Simulation summary

r²SCAN+rVV10 gives Ba2 Lu2 S5 in Cmcm a formation energy from the elements of -2.4 eV atom⁻¹. DFT (r2SCAN) gives Cr1 Fe1 Na1 O5 in C2/c a crystal density of 3.63 g/cm³, an energy relative to competing phases of 26 meV per atom and an E$_{coh}$ of 4.78 eV atom⁻¹. DFT (r2SCAN) gives Eu2 In1 O6 Ta1 in P2$_{1}$/c a crystal density of 8.68 g/cm³ and an E$_{coh}$ of 6.12 eV atom⁻¹. DFT (r2SCAN) gives Re4AsP3 in R3 an atomic volume of 15 Å³ per atom.